PET-OMat-S (machine-learned potential) run on Sc₂InAlN₄ (space group Cmmm) finished: bulk modulus = 193 GPa
PBEsol run on Ru₂AlSn (space group P4/mmm) finished: bulk modulus = 215 GPa
PBEsol run on NaYSeTe (space group R3m) finished: bulk modulus = 36 GPa
HSE03 run on Mg4CuGa (space group I422) finished: bulk modulus = 50 GPa
HSE06 run on SrYGa4 (space group F-43m) finished: bulk modulus = 61 GPa
MACE-MPA-0+D3(BJ) (machine-learned potential) run on Pb₆SiO₈ (space group F4̄3m) finished: bulk modulus = 36 GPa
SevenNet-0 (machine-learned potential) run on Al₂Ga₂Sb₃As (space group P3m1) finished: bulk modulus = 48 GPa
PBEsol run on YScSe₂ (space group R3̄m) finished: bulk modulus = 89 GPa
MACE-MPA-0 (machine-learned potential) run on MgScSi2 (space group P4/mmm) finished: bulk modulus = 76 GPa
PET-OMat-S (machine-learned potential) run on TaNb₃C₂As₂ (space group P3m1) finished: bulk modulus = 202 GPa
PBEsol run on PdCu (space group R-3m) finished: bulk modulus = 185 GPa
MACE-MPA-0 (machine-learned potential) run on CaRuCuSi₂ (space group I4̄m2) finished: bulk modulus = 107 GPa
HSE06 run on Pt₃Cu₂Ge (space group Cmmm) finished: bulk modulus = 201 GPa
optB88-vdW run on AgGaP₂S₆ (space group C2) finished: bulk modulus = 34 GPa
PBEsol run on GaBP₂ (space group P3m1) finished: bulk modulus = 112 GPa
rVV10 run on PdSnS₃ (space group C2/m) finished: bulk modulus = 31 GPa